an unsupported (100) nanosheet of 8 cation layers taken from cubic rock-salt MgO (Fm-3m) ((2×2) cell, 5 H2O(ads)/35 Å² on each side) was studied in one-shot HSE06 on r2SCAN+rVV10 orbitals and geometries (remark: not checked against measurements), where its energy relative to the bulk rock salt (Fm-3m) phase and free H2O at 0 K equals -91.2 meV per cation.